DFT results

At the HSE06 hybrid DFT level, interstitial O near the interface of amorphous ZrO2 on amorphous Al2O3 (4.4 Å into the amorphous ZrO2 from interface 2, bonded to 2 O + 1 Zr at charge +2, bonded to 3 Zr at charge -2) (remark: one site in one model; a metastable level; includes a wider rearrangement of the stack; the defect moves or rebonds away from this site; its depth differs with its charge; this method missed its lab check) shows a -1/-2 CTL referenced to the VBM of amorphous ZrO2 of 1.59 eV, a depth of the (-1/-2) defect level below the conduction band edge of amorphous ZrO2 of 3.47 eV, a -1/-2 CTL referenced to the VBM of amorphous Al2O3 of 1.21 eV and a depth of the (-1/-2) defect level below the conduction band edge of amorphous Al2O3 of 4.23 eV.